Computed values

ScHf2Ge4VSe12 (space group C2) by r2SCAN+rVV10 → energy advantage of parallel spin alignment over the best alternative arrangement -44 meV per magnetic atom
Cu4Mg4NiO9 (space group C2/m) by hybrid DFT (HSE06) → energy advantage of parallel spin alignment over the best alternative arrangement -70 meV per magnetic atom
PbMn2Ti3O12 (space group P-421m) by r2SCAN+U → energy advantage of parallel spin alignment over the best alternative arrangement -1 meV per magnetic atom
KGdH4 (space group Pnma) by DFT (r2SCAN) → energy advantage of parallel spin alignment over the best alternative arrangement -5 meV per magnetic atom
BaLa2NiO5 (space group P-42_1m) by r2SCAN+U+rVV10 → energy advantage of parallel spin alignment over the best alternative arrangement -129 meV per magnetic atom
PbCu7W8O32 (space group C2) by r2SCAN+U → energy advantage of parallel spin alignment over the best alternative arrangement -2 meV per magnetic atom
Co8OsO4(SO4)7 (space group Pm) by r2SCAN+U (remark: the magnetic order is undecided) → energy advantage of parallel spin alignment over the best alternative arrangement -4 meV per magnetic atom
Ba15BiCu8W8O48 (space group P1) by r2SCAN+U (remark: the magnetic order is undecided) → energy advantage of parallel spin alignment over the best alternative arrangement 0.3 meV per magnetic atom